Simulation summary

CsCl-type CoSi, AFM, alternating (110) planes by MN15-L => DOS near E_F (about ±0.4 eV) 0.694 states/eV per atom, largest on-site spin moment 0.379 μB
ordered Ti0.8Zr0.2Se2 (P-3m1, #164), shear strain of +1.5% between the [1-100] and [11-20] directions by r2SCAN+D3(BJ) => DOS near E_F (about ±0.4 eV) 0.280 states/eV per atom, energy difference ΔE with respect to the unstrained lattice 0.692 meV per atom, σ_shear 0.675 GPa
TiB12 (titanium boride) (Fm-3m, #225), lattice parameters set to HfB12 values by DFT-LDA => DOS near E_F (about ±0.4 eV) 0.147 states/eV per atom
Sc2ZrNiCu2Ga3 (Cm, #8) by DFT (PBEsol) => DOS near E_F (about ±0.4 eV) 0.518 states/eV per atom, configurational energy (Amm2 ordering taken as zero) -0.776 meV per atom
Co5Pb intermetallic (Cmmm, #65), treated as non-magnetic by DFT (r2SCAN) => DOS near E_F (about ±0.4 eV) 1.887 states/eV per atom, total energy with respect to the ferromagnetically initialised solution 433.6 meV per Co atom
Ru2PdNi3GeSi2 (Ama2), at 3 GPa by DFT (r2SCAN) => DOS near E_F (about ±0.4 eV) 0.561 states/eV per atom
CaPdGe (calcium palladium germanide) (P21/c, #14) by DFT (PBEsol) => DOS near E_F (about ±0.4 eV) 0.407 states/eV per atom, arithmetic mean of the Voigt and Reuss shear moduli 28.57 GPa, Hill Young's modulus E_H 74.98 GPa, Voigt-Reuss-Hill Poisson ratio ν_VRH 0.312, speed of sound (longitudinal, polycrystalline) 4.154 km s⁻¹, polycrystalline transverse sound velocity 2.171 km s⁻¹
Fe8Co3Pt2Ni3 intermetallic (Amm2, #38), +0.8% isotropic strain within the (100) plane by DFT (PBEsol) => DOS near E_F (about ±0.4 eV) 1.033 states/eV per atom, spin polarization around the Fermi energy -37.52 %, largest on-site spin moment 2.686 μB, energy difference ΔE with respect to the unstrained lattice 1.684 meV per atom, half-trace of the in-plane stress tensor (compression negative) 2.794 GPa
La8Sb3As2S3 (C2/m, #12), uniaxially strained by +0.5% along [001] by DFT (PBEsol) => DOS near E_F (about ±0.4 eV) 0.383 states/eV per atom, energy difference ΔE with respect to the unstrained lattice 0.173 meV per atom, applied uniaxial stress (σ > 0 for tension) 0.387 GPa
VPdPt intermetallic (Pmmn, #59) by DFT (PBEsol) => DOS near E_F (about ±0.4 eV) 0.764 states/eV per atom, configurational energy (Pmmm ordering taken as zero) 1.147 meV per atom
Zr3Nb2Se10 (zirconium niobium selenide) (C2/m, #12) by rev-vdW-DF2 => DOS near E_F (about ±0.4 eV) 0.377 states/eV per atom
VGe2 (vanadium germanide) (Fddd, #70) by r2SCAN+rVV10 => DOS near E_F (about ±0.4 eV) 0.501 states/eV per atom
Cr3S4 (chromium sulfide) (R-3, #148), P = 8 GPa by DFT (PBEsol) => DOS near E_F (about ±0.4 eV) 0.580 states/eV per atom
HfZrTiNi4As3P (Pm) by rev-vdW-DF2 (remark: doubtful: the average over energy may be far from the value at the Fermi level itself, and can even change the other way) => DOS near E_F (about ±0.4 eV) 0.419 states/eV per atom
Ca8Ni3Pt intermetallic (Pm, #6), uniaxially strained by -0.8% along [001] by DFT (r2SCAN) => DOS near E_F (about ±0.4 eV) 0.704 states/eV per atom, energy difference ΔE with respect to the unstrained lattice 0.269 meV per atom, applied uniaxial stress (σ > 0 for tension) -0.325 GPa
NbMo2Pt2Ga6 intermetallic (Cm, #8) by r2SCAN+SOC => DOS near E_F (about ±0.4 eV) 0.459 states/eV per atom
ordered V3Te0.5Se0.5 (P3, #143), P = 3 GPa by DFT (r2SCAN) => DOS near E_F (about ±0.4 eV) 0.583 states/eV per atom
CdI2-type FeBr2, parallel spins by v2-sregTM => DOS near E_F (about ±0.4 eV) 0.778 states/eV per atom, spin polarization around the Fermi energy -99.86 %, largest on-site spin moment 3.535 μB; vs observed: FeBr2 (P-3m1): ordered moment = 4.2 μB (for Fe, 4.2 K)
SnSTe (F-43m) by DFT (PBEsol) => DOS near E_F (about ±0.4 eV) 0.353 states/eV per atom, arithmetic mean of the Voigt and Reuss shear moduli 7.68 GPa, Hill Young's modulus E_H 21.46 GPa, elastic stiffness constant C11 46.97 GPa, elastic stiffness constant C12 29.12 GPa, elastic stiffness constant C44 6.94 GPa
CoAg2Cu3Sn6 intermetallic (P3m1, #156) by MVS => DOS near E_F (about ±0.4 eV) 0.392 states/eV per atom
TiCr2VC2 (P63/mmc), on the lattice of TiCr2AlC2 by DFT (PBEsol) (remark: doubtful) => DOS near E_F (about ±0.4 eV) 0.858 states/eV per atom, largest on-site spin moment 0.730 μB
Ni5Al6 (Immm) by DFT-LDA => DOS near E_F (about ±0.4 eV) 0.403 states/eV per atom
Pd6AlBi intermetallic (Amm2, #38) by DFT (r2SCAN) => DOS near E_F (about ±0.4 eV) 0.421 states/eV per atom
TaRe3Se6Te2 (P-6m2, #187) by HSE06+D3(BJ) => DOS near E_F (about ±0.4 eV) 0.550 states/eV per atom, largest on-site spin moment 0.013 μB
Ni2Ge2TeSe (P21, #4), lattice parameters set to Pt2Ge2TeSe values by DFT (PBEsol) => DOS near E_F (about ±0.4 eV) 0.436 states/eV per atom
PdV7Ge4 (palladium vanadium germanide) (P-3m1, #164), lattice parameters set to PdNi7Ge4 values by DFT (PBEsol) => DOS near E_F (about ±0.4 eV) 0.904 states/eV per atom
Ta4Pd4AgAu3 intermetallic (C2, #5) by DFT (PBEsol) => DOS near E_F (about ±0.4 eV) 0.474 states/eV per atom
TiCr2AlC2 (P63/mmc), +2% uniaxial strain along [0001] by hybrid DFT (HSE06) => DOS near E_F (about ±0.4 eV) 0.260 states/eV per atom, spin polarization around the Fermi energy 14.74 %, largest on-site spin moment 2.171 μB
V9O17 (P-1), -0.75% biaxial strain in the (001) plane by DFT (PBEsol) => DOS near E_F (about ±0.4 eV) 0.542 states/eV per atom, spin polarization around the Fermi energy 69.91 %, largest on-site spin moment 1.067 μB
As8Te3 (R-3m, #166), -3% isotropic strain within the (0001) plane by r2SCAN+D3(BJ) => DOS near E_F (about ±0.4 eV) 0.210 states/eV per atom, energy difference ΔE with respect to the unstrained lattice 14.94 meV per atom, half-trace of the in-plane stress tensor (compression negative) -3.289 GPa
Sc6Co3AsP2 (C2, #5), P = 7.5 GPa by DFT (PBEsol) => DOS near E_F (about ±0.4 eV) 0.668 states/eV per atom
Ga3B5N6Sb2 (Pm, #6), P = 7.5 GPa by hybrid DFT (HSE06) => DOS near E_F (about ±0.4 eV) 0.086 states/eV per atom